First-principles data

We ran r²SCAN on CoCaSi2 (Pbcm) and found that its crystallographic density D_x is 3.92 g cm⁻³, its energy relative to competing phases is 25 meV per atom, its crystal binding energy relative to isolated atoms is 4.56 eV/atom and its Fermi-level density of states is 0.41 per eV per atom.